Zr2IrPd [P2_1/m]
functional: DFT (r2SCAN)
mean Bader charge on zirconium atoms: 1.67 e
mean Bader charge on iridium atoms: -2.00 e
mean Bader charge on palladium atoms: -1.34 e

Ti3V3Ga2 [R32]
functional: DFT (r2SCAN)
mean Bader charge on titanium atoms: 0.86 e
mean Bader charge on vanadium atoms: 0.12 e
mean Bader charge on gallium atoms: -1.47 e

orthorhombic Pr2SiO4Te
functional: DFT (r2SCAN)
mean Bader charge on praseodymium atoms: 2.15 e
mean Bader charge on silicon atoms: 3.29 e
mean Bader charge on oxygen atoms: -1.60 e
mean Bader charge on tellurium atoms: -1.18 e

WNCl3 [P-1]
functional: r2SCAN+rVV10
mean Bader charge on tungsten atoms: 2.52 e
mean Bader charge on nitrogen atoms: -1.06 e
mean Bader charge on chlorine atoms: -0.48 e